{"compound": "α-cristobalite SiO2(101) with a single-silanol density of 4.9 nm⁻²", "system": "band of the symmetric C-H stretch of CH3 bonded to N (2 modes per cell) at the reacting site after the step O-HfCl3* + Me2NNH2 → O-HfCl2(NHNMe2)* + HCl (earlier: HfCl4 binds at O-H and loses Cl as HCl), 1.6 nm² cell", "method": "r2SCAN+rVV10", "remark": "such values missed their lab check in r2SCAN+rVV10; the product may have lower forms", "intensity-weighted average harmonic wavenumber [cm⁻¹]": 2993, "ν_anh (Morse estimate) [cm⁻¹]": 2867, "ω_harm (D in place of H) [cm⁻¹]": 2154}